Relaxed structures from a DFT study of NO adsorbed on Rh(111) precovered with 6.0 Cl per nm²

They can include metastable forms and reference structures, such as a clean host or a free molecule. Learned potentials proposed many of the starting structures, and made any amorphous part.

A slab (Cl6NORh64), relaxed in rev-vdW-DF2 with the first 32 atoms held:
72
Lattice="10.7803 0 0 -5.3901 9.336 0 0 0 22.5" pbc="T T F"
Rh 0 1.556 6
Rh 2.695 1.556 6
Rh 5.39 1.556 6
Rh 8.085 1.556 6
Rh -1.347 3.89 6
Rh 1.347 3.89 6
Rh 4.043 3.89 6
Rh 6.738 3.89 6
Rh -2.695 6.224 6
Rh 0 6.224 6
Rh 2.695 6.224 6
Rh 5.39 6.224 6
Rh -4.043 8.558 6
Rh -1.348 8.558 6
Rh 1.348 8.558 6
Rh 4.043 8.558 6
Rh 1.347 0.778 8.2
Rh 4.043 0.778 8.2
Rh 6.738 0.778 8.2
Rh 9.433 0.778 8.2
Rh 0 3.112 8.2
Rh 2.695 3.112 8.2
Rh 5.39 3.112 8.2
Rh 8.085 3.112 8.2
Rh -1.347 5.446 8.2
Rh 1.347 5.446 8.2
Rh 4.043 5.446 8.2
Rh 6.738 5.446 8.2
Rh -2.695 7.78 8.2
Rh 0 7.78 8.2
Rh 2.695 7.78 8.2
Rh 5.39 7.78 8.2
Rh 8.086 0.015 10.363
Rh -1.341 2.347 10.401
Rh 1.356 2.326 10.38
Rh 4.034 2.336 10.361
Rh 6.726 2.334 10.37
Rh 0.004 4.661 10.369
Rh 2.703 4.686 10.368
Rh 5.402 4.658 10.398
Rh 8.078 4.673 10.372
Rh -4.023 7.013 10.41
Rh -1.356 7.018 10.377
Rh 1.334 6.995 10.37
Rh 4.053 7.005 10.355
Rh -2.705 9.333 10.369
Rh 0.007 9.328 10.364
Rh 5.373 9.325 10.382
Rh 5.389 1.55 12.52
Rh 2.686 1.55 12.513
Rh -1.305 3.877 12.532
Rh 0.011 6.235 12.525
Rh 2.696 6.222 12.528
Rh -1.322 8.557 12.529
Rh 1.335 8.557 12.525
Rh 4.007 8.585 12.521
Rh -0.019 1.566 12.551
Rh 8.069 1.567 12.557
Rh 6.701 3.841 12.557
Rh 1.363 3.899 12.553
Rh 4.029 3.925 12.57
Rh 5.372 6.193 12.589
Rh -2.708 6.23 12.661
Rh -4.09 8.565 12.709
N 6.653 6.906 13.933
Cl 4.193 0.657 14.433
Cl 2.654 7.829 14.419
Cl 2.674 3.92 14.549
Cl -1.138 5.437 14.459
Cl 0.63 0.666 14.608
Cl 7.43 2.705 14.551
O 6.612 6.846 15.134

A slab (Cl6NORh64), relaxed in rev-vdW-DF2 with the first 32 atoms held:
72
Lattice="10.7803 0 0 -5.3901 9.336 0 0 0 22.5" pbc="T T F"
Rh 0 1.556 6
Rh 2.695 1.556 6
Rh 5.39 1.556 6
Rh 8.085 1.556 6
Rh -1.347 3.89 6
Rh 1.347 3.89 6
Rh 4.043 3.89 6
Rh 6.738 3.89 6
Rh -2.695 6.224 6
Rh 0 6.224 6
Rh 2.695 6.224 6
Rh 5.39 6.224 6
Rh -4.043 8.558 6
Rh -1.348 8.558 6
Rh 1.348 8.558 6
Rh 4.043 8.558 6
Rh 1.347 0.778 8.2
Rh 4.043 0.778 8.2
Rh 6.738 0.778 8.2
Rh 9.433 0.778 8.2
Rh 0 3.112 8.2
Rh 2.695 3.112 8.2
Rh 5.39 3.112 8.2
Rh 8.085 3.112 8.2
Rh -1.347 5.446 8.2
Rh 1.347 5.446 8.2
Rh 4.043 5.446 8.2
Rh 6.738 5.446 8.2
Rh -2.695 7.78 8.2
Rh 0 7.78 8.2
Rh 2.695 7.78 8.2
Rh 5.39 7.78 8.2
Rh 0 0.001 10.357
Rh 2.695 0.005 10.368
Rh 5.373 -0.001 10.379
Rh 8.088 0.001 10.369
Rh 4.045 2.312 10.406
Rh 6.729 2.34 10.371
Rh 9.424 2.322 10.4
Rh 1.349 2.354 10.378
Rh -2.702 4.683 10.374
Rh -0.013 4.66 10.364
Rh 2.699 4.658 10.353
Rh 5.408 4.664 10.397
Rh -4.046 7.017 10.385
Rh -1.339 7 10.365
Rh 1.347 7.013 10.371
Rh 4.032 6.986 10.368
Rh 8.114 1.525 12.531
Rh -0.031 1.574 12.538
Rh 1.309 3.901 12.524
Rh -2.688 6.248 12.546
Rh -0.003 6.229 12.518
Rh 2.7 6.216 12.526
Rh -1.34 8.519 12.542
Rh 1.347 8.539 12.523
Rh -4.057 8.571 12.508
Rh -1.36 3.891 12.557
Rh 4.063 3.918 12.587
Rh 6.764 3.951 12.559
Rh 5.365 6.219 12.572
Rh 4.034 8.533 12.552
Rh 2.693 1.586 12.657
Rh 5.384 1.561 12.663
N 4.058 2.447 13.923
Cl 1.307 5.394 14.422
Cl 6.823 0.58 14.46
Cl 1.173 0.9 14.46
Cl 8.115 3.806 14.546
Cl 4.628 7.321 14.549
Cl -2.053 7.444 14.544
O 4.061 2.502 15.126

A slab (Cl6NORh64), relaxed in rev-vdW-DF2 with the first 32 atoms held:
72
Lattice="10.7803 0 0 -5.3901 9.336 0 0 0 22.5" pbc="T T F"
Rh 0 1.556 6
Rh 2.695 1.556 6
Rh 5.39 1.556 6
Rh 8.085 1.556 6
Rh -1.347 3.89 6
Rh 1.347 3.89 6
Rh 4.043 3.89 6
Rh 6.738 3.89 6
Rh -2.695 6.224 6
Rh 0 6.224 6
Rh 2.695 6.224 6
Rh 5.39 6.224 6
Rh -4.043 8.558 6
Rh -1.348 8.558 6
Rh 1.348 8.558 6
Rh 4.043 8.558 6
Rh 1.347 0.778 8.2
Rh 4.043 0.778 8.2
Rh 6.738 0.778 8.2
Rh 9.433 0.778 8.2
Rh 0 3.112 8.2
Rh 2.695 3.112 8.2
Rh 5.39 3.112 8.2
Rh 8.085 3.112 8.2
Rh -1.347 5.446 8.2
Rh 1.347 5.446 8.2
Rh 4.043 5.446 8.2
Rh 6.738 5.446 8.2
Rh -2.695 7.78 8.2
Rh 0 7.78 8.2
Rh 2.695 7.78 8.2
Rh 5.39 7.78 8.2
Rh -0.003 0.007 10.358
Rh 2.717 0.001 10.376
Rh 5.389 0.012 10.352
Rh -1.339 2.326 10.387
Rh 1.351 2.336 10.367
Rh 4.027 2.35 10.41
Rh 6.745 2.353 10.395
Rh -2.686 4.66 10.368
Rh 0 4.682 10.365
Rh 2.681 4.655 10.384
Rh 5.385 4.659 10.374
Rh -1.357 7.002 10.363
Rh 1.361 6.998 10.372
Rh 4.056 7.003 10.395
Rh 6.726 7.013 10.377
Rh 2.677 9.334 10.368
Rh -0.005 1.546 12.511
Rh 6.789 3.877 12.547
Rh -2.688 6.235 12.521
Rh -0.009 6.224 12.52
Rh 2.696 6.225 12.532
Rh 5.392 6.26 12.537
Rh -4.047 8.541 12.531
Rh -1.353 8.534 12.521
Rh 1.347 8.569 12.528
Rh 2.715 1.548 12.648
Rh 8.065 1.548 12.575
Rh 5.418 1.564 12.588
Rh -1.341 3.89 12.554
Rh 1.298 3.924 12.55
Rh 4.01 8.559 12.568
Rh 4.025 3.902 12.704
N 4.149 2.273 13.93
Cl 6.9 5.424 14.425
Cl -0.086 7.779 14.426
Cl 1.34 0.591 14.456
Cl 8.637 0.341 14.555
Cl -0.06 3.866 14.55
Cl 3.421 5.394 14.597
O 4.197 2.217 15.131

A slab (Cl6NORh64), relaxed in rev-vdW-DF2 with the first 32 atoms held:
72
Lattice="10.7803 0 0 -5.3901 9.336 0 0 0 22.5" pbc="T T F"
Rh 0 1.556 6
Rh 2.695 1.556 6
Rh 5.39 1.556 6
Rh 8.085 1.556 6
Rh -1.347 3.89 6
Rh 1.347 3.89 6
Rh 4.043 3.89 6
Rh 6.738 3.89 6
Rh -2.695 6.224 6
Rh 0 6.224 6
Rh 2.695 6.224 6
Rh 5.39 6.224 6
Rh -4.043 8.558 6
Rh -1.348 8.558 6
Rh 1.348 8.558 6
Rh 4.043 8.558 6
Rh 1.347 0.778 8.2
Rh 4.043 0.778 8.2
Rh 6.738 0.778 8.2
Rh 9.433 0.778 8.2
Rh 0 3.112 8.2
Rh 2.695 3.112 8.2
Rh 5.39 3.112 8.2
Rh 8.085 3.112 8.2
Rh -1.347 5.446 8.2
Rh 1.347 5.446 8.2
Rh 4.043 5.446 8.2
Rh 6.738 5.446 8.2
Rh -2.695 7.78 8.2
Rh 0 7.78 8.2
Rh 2.695 7.78 8.2
Rh 5.39 7.78 8.2
Rh 6.734 2.335 10.35
Rh 2.699 9.334 10.349
Rh 0.005 0.008 10.377
Rh 5.387 0.005 10.385
Rh 1.351 2.328 10.385
Rh 4.035 2.332 10.354
Rh 9.422 2.323 10.38
Rh -0.007 4.676 10.366
Rh 2.684 4.657 10.402
Rh 5.383 4.676 10.352
Rh 8.089 4.655 10.405
Rh -4.041 7.001 10.353
Rh -1.343 7.003 10.419
Rh 1.349 7.015 10.382
Rh 4.053 6.986 10.396
Rh -2.701 9.331 10.351
Rh 5.377 1.561 12.5
Rh 8.055 1.557 12.538
Rh 1.365 3.878 12.535
Rh 4.01 3.909 12.542
Rh 6.75 3.885 12.528
Rh -0.014 1.541 12.638
Rh 2.711 1.549 12.551
Rh -1.376 3.899 12.551
Rh -2.679 6.22 12.566
Rh 2.7 6.228 12.576
Rh 5.393 6.21 12.555
Rh 0.003 6.261 12.577
Rh -4.045 8.544 12.593
Rh 4.026 8.524 12.578
Rh -1.367 8.556 12.568
Rh 1.367 8.575 12.554
N 5.347 9.266 13.885
Cl -0.085 3.19 14.443
Cl 5.32 3.212 14.4
Cl 3.33 0.342 14.547
Cl 7.39 0.462 14.548
Cl 6.8 6.32 14.541
Cl 1.381 6.25 14.557
O 5.343 9.22 15.085
